Calculated properties

At the HSE12 level, monoclinic lanthanum disilicate in C2/m, no. 12 shows a calculated E$_{g}$^dir of 6.828 eV.

At the LDA level, orthorhombic antimony selenoiodide in Pnma, no. 62 ((001)-plane biaxial strain: +2.25%) shows a calculated E$_{g}$^dir of 1.272 eV.

According to DD-r²SCANH, tetragonal germanium diselenide in I$\bar{4}$2d, no. 122 (+2.4% biaxial (001) strain at constant perpendicular cell length) has a calculated E$_{g}$^dir of 3.180 eV. Measurements on unstrained GeSe2 (P21/c) find a band gap of 2.5 eV (crystalline).

At the B3PW91 level, trigonal Zr$_{3}$PtS$_{6}$Se$_{2}$ in P3m1, no. 156 (-4.5% biaxial (0001) strain at constant perpendicular cell length) shows a calculated E$_{g}$^dir of 2.140 eV.

According to PBEsol, monoclinic Li$_{4}$SiGeS$_{6}$ in Cm, no. 8 (+3% biaxial (001) strain at constant perpendicular cell length) has a calculated E$_{g}$^dir of 1.274 eV.

According to LC-ωPBE, triclinic C$_{4}$H$_{20}$Al$_{4}$Cl$_{2}$P$_{2}$O$_{6}$ in P$\bar{1}$, no. 2 has a calculated E$_{g}$^dir of 8.187 eV.

At the r²SCAN level, orthorhombic V$_{2}$Se$_{5}$ in Pmmn, no. 59 shows a calculated E$_{g}$^dir of 0.517 eV.

At the HSE06 level, triclinic C$_{10}$H$_{16}$N$_{2}$O$_{8}$Pd in P1, no. 1 (0.5 GPa) shows a calculated E$_{g}$^dir of 4.385 eV.